crystal; system; functional; remark; result
hydroxylated rutile-SnO2(110) carrying 4.7 terminal OH nm⁻² and 4.7 bridging OH nm⁻²; reaction OH* + AcOH → OAc* + H2O (surface group's replacement), in-plane supercell area 1.29 nm²; r²SCAN+rVV10; "not checked against measurements; sensitive to the slab's thickness"; "adsorption energy prior to reaction, negative for binding -0.75 eV; reaction energy from separated reactants to separated products -0.25 eV; reaction energy from separated reactants to adsorbed products, before desorption -0.48 eV; desorption energy of the gaseous product 0.23 eV"
(101)-oriented alpha-cristobalite SiO2 with 4.9 Q3 Si-OH surface sites per nm²; band of the twist of CH2 bonded to C and N (2 modes per cell) at the reacting site after the step O-H* + SiMe3(NEt2) → O-SiMe2(NEt2)* + CH4, 1.6 nm² per periodic cell; PBEsol; "not checked against measurements; the product may have lower forms; rough, from few k-points"; infrared band strength per cell, summed over the two in-plane axes 14 km/mol